{"compound": "monoclinic hafnium oxide", "system": "(C(O)–Sn(Hf)) defect complex, charge +1, spin 1/2, on the O site with 3 Hf at a mean 2.08 Å, about C1 symmetry, nucleus: O with 4 Hf at 2.11 to 2.25 Å, 2.7 Å from the atom with the most spin", "method": "DFT-HSE06", "remark": "this charge is never the stable one", "¹⁷O isotropic hyperfine coupling constant [MHz]": -9.63, "electron–nuclear dipolar coupling constant T for ¹⁷O (A∥ = A_iso + 2T) [MHz]": -2.92, "e²qQ/h for ¹⁷O [MHz]": -0.79, "η": 0.55, "spin-up minus spin-down electron count in the atom's Voronoi cell [electrons]": 0.020, "spin-up minus spin-down s occupation in the atom's PAW sphere [electrons]": 0.001}
{"compound": "α-alumina", "space_group": "R-3c", "system": "Na(Al) center, charge 0, spin 1, about C1 symmetry, nucleus: O with 4 Al at 1.87 to 2.04 Å, 2.17 Å from the atom with the most spin", "method": "DFT-HSE06", "¹⁷O isotropic hyperfine coupling constant [MHz]": -27.4, "electron–nuclear dipolar coupling constant T for ¹⁷O (A∥ = A_iso + 2T) [MHz]": -25.3, "e²qQ/h for ¹⁷O [MHz]": -5.40, "η": 0.69, "spin-up minus spin-down electron count in the atom's Voronoi cell [electrons]": 0.301, "spin-up minus spin-down s occupation in the atom's PAW sphere [electrons]": 0.009}
{"compound": "monoclinic ZrO2", "space_group": "P21/c", "system": "N on O's site next to Sr on Zr's site, charge +2, spin 1/2, on the O site with 3 Zr at a mean 2.09 Å, about C1 symmetry, nucleus: O with 1 N at 1.36 Å and 3 Zr at 2.26 to 2.42 Å, 1.36 Å from the atom with the most spin", "method": "r2SCAN on HSE06 geometries", "remark": "in a test radical the isotropic part was over 25% off the all-electron value", "¹⁷O isotropic hyperfine coupling constant [MHz]": -21.1, "electron–nuclear dipolar coupling constant T for ¹⁷O (A∥ = A_iso + 2T) [MHz]": -22.2}